Calculated properties

We ran rev-vdW-DF2 on WOCl₄* + Si* → WOCl₃* + SiCl* on W(110) (remark: the barrier may be far too high, as the path may not begin at the reactant's lowest pose) and found that its length of the breaking W-Cl bond in the transition state is 3.14 Å, its Cl–Si distance in the transition state, forming bond is 2.25 Å, its ν_imag of the transition state (magnitude, slab frozen) is 70 cm⁻¹, its transition-state net Bader charge of the adsorbate is -1.63 e and its ZPE correction to Ea,fwd is -0.01 eV.
When WOCl₄* + SiCl₃* -> WOCl₃* + SiCl₄* on Si-terminated tetragonal WSi₂ (112) is calculated with rev-vdW-DF2 (remark: a lower path, on which other bonds change too, may exist; the barrier may be far too high, as the path may not begin at the reactant's lowest pose; further bonds break past the saddle), the length of the breaking W-Cl bond in the transition state is 2.65 Å, the Cl–Si distance in the transition state, forming bond is 2.45 Å, the ν_imag of the transition state (magnitude, slab frozen) is 74 cm⁻¹, the transition-state net Bader charge of the adsorbate is -1.31 e and the ZPE correction to Ea,fwd is -0.03 eV.